an adlayer of OH on Ir(100), 1.19 nm² cell | r2SCAN+rVV10//rev-vdW-DF2 | mean reaction energy per adsorbate for forming the adlayer from H2O(g) and H2(g), at 0.8 nm⁻²: -0.50 eV | mean reaction energy per adsorbate for forming the adlayer from H2O(g) and H2(g), at 5.0 nm⁻²: -0.68 eV | mean reaction energy per adsorbate for forming the adlayer from H2O(g) and H2(g), at 6.7 nm⁻²: -0.69 eV | mean reaction energy per adsorbate for forming the adlayer from H2O(g) and H2(g), at 11.8 nm⁻²: -0.37 eV | mean reaction energy per adsorbate for forming the adlayer from H2O(g) and H2(g), at 13.4 nm⁻²: -0.30 eV | mean reaction energy per adsorbate for forming the adlayer from H2O(g) and H2(g), at 14.3 nm⁻²: -0.18 eV
surface-bound NH on the (100) facet of rhodium, surface cell area 1.16 nm² | optB88-vdW//rev-vdW-DF2 (remark: the surface itself rearranges; lies above a mixture of thinner and denser layers in rev-vdW-DF2) | mean reaction energy per adsorbate for forming the adlayer from NH3(g) and H2(g), at 10.3 nm⁻²: 0.23 eV
adsorbed acetylacetonate on Al-terminated NiAl(100), 1.0 nm² cell, acac: acetylacetonate | r2SCAN+rVV10//rev-vdW-DF2 (remark: not checked against measurements) | ΔE_f per adsorbate at θ = 1.0 nm⁻² (ref. CH4(g), H2O(g), H2(g)): 2.24 eV | ΔE_f per adsorbate at θ = 2.0 nm⁻² (ref. CH4(g), H2O(g), H2(g)): 2.32 eV | ΔE_f per adsorbate at θ = 3.0 nm⁻² (ref. CH4(g), H2O(g), H2(g)): 2.43 eV | ΔE_f per adsorbate at θ = 4.0 nm⁻² (ref. CH4(g), H2O(g), H2(g)): 3.33 eV
an adlayer of atomic O on Al/Cu-terminated θ-CuAl2(101), 1.41 nm² cell | r2SCAN+rVV10//rev-vdW-DF2 (remark: not checked against measurements; the surface itself rearranges; lies above a mixture of thinner and denser layers in rev-vdW-DF2) | E_form per adsorbate (mean, 6.4 nm⁻², O2(g) reference): -4.23 eV | E_form per adsorbate (mean, 8.5 nm⁻², O2(g) reference): -4.38 eV | E_form per adsorbate (mean, 10.7 nm⁻², O2(g) reference): -4.44 eV